First-principles data

Task: estimate the r²SCAN+rVV10 result for Y-doped polar orthorhombic Hf0.75Zr0.25O2 (Pca2₁) with Y on 12.5% of cation sites and charge-compensating vacancies on 3.12% of O sites (stress-free, one quasi-random Hf21Zr7Y4O62 cell).
Answer: effective coordination number of Y 6.8, mean bond length of Y 2.286 Å, effective coordination number of Hf 6.5, mean bond length of Hf 2.124 Å, effective coordination number of Zr 6.5 and mean bond length of Zr 2.142 Å

Q: What does r²SCAN+rVV10 give for Y-doped tetragonal (P42/nmc) HfO2 with Y on 6.25% of cation sites and compensating vacancies on 1.56% of O sites (clamped to the polar phase's (001) plane at 0% biaxial strain, in its own lowest orientation, one quasi-random Hf30Y2O63 cell) (remark: the tetragonal cell is distorted, and is tetragonal only on average)?
A: The effective coordination number of Y is 7.1, the mean bond length of Y is 2.304 Å, the mean bond length of Hf is 2.128 Å and the mean bond length of O is 2.137 Å.